Simulation summary

BaCPd2S (space group P4mm, #99) was studied in DFT-PBEsol, where its calculated density equals 7.341 g/cc, its mean nearest-neighbour distance equals 2.423 Å, its a-axis lattice constant equals 3.821 Å, its cell parameter along the c axis equals 6.106 Å and its average S-site bond length (5 nearest neighbors) equals 2.653 Å. Within DFT-PBEsol, a 2D form of zinc tungstate (ZnWO4) is found to have an a-axis lattice constant of 4.768 Å, a lattice constant b of 4.801 Å, a mean nearest-neighbour distance of 1.846 Å and a vertical distance between the top and bottom atoms of 4.415 Å. Within HSE06@PBE, BC7K (space group Amm2, #38) is found to have a calculated min. direct gap of 0.703 eV. MnNiP (space group P-62m, #189) (-1.6% biaxial strain parallel to (0001)) was studied in DFT-PBE, where its net magnetization equals 0.8 Bohr magnetons per atom. Within DFT-PBEsol, delta-tungsten mononitride (space group P-6m2, #187) (under 8 GPa pressure) (remark: without LO-TO splitting) is found to have an ω_max(Γ) of 509 1/cm. Within MEAM (force field), rock-salt niobium carbide (-2.4% (001) biaxial strain, out-of-plane dimension fixed) is found to have a frequency of the lowest Γ-point optical mode (negative values denote imaginary frequencies) of 504.0 1/cm. Within PET-OMAD-S (machine-learned potential), IrPtSi2 (space group Pmn21) (+0.5% uniaxial strain along [100]) is found to have a V/N of 14 Å³/atom. Within PBE+U, Ba2O9SrTi3 (space group Cmmm, #65) (under 8 GPa pressure) is found to have an average electron effective mass of 0.63 m_e. Within SevenNet-l3i5 (machine-learned potential), HfNb2O8V (space group Cmmm, #65) (+0.8% [001] uniaxial strain) is found to have an E_strain of 0.636 meV atom⁻¹ and a uniaxial stress σ (positive in tension) of 2.102 GPa. Within SCAN, CoNi3Si8 (space group R-3m, #166) is found to have a heat of formation of -0.4 eV per atom. ordered CuCl0.5Br0.5 (space group P3m1, #156) was studied in DFT-PBEsol, where its frequency of the lowest Γ-point optical mode (negative values denote imaginary frequencies) equals 32.03 1/cm. orthorhombic lutetium chromite was studied in DFT-r2SCAN (remark: not the ground state; doubtful: it includes the strain energy of another functional's geometry), where its heat of formation equals -3.2 eV per atom.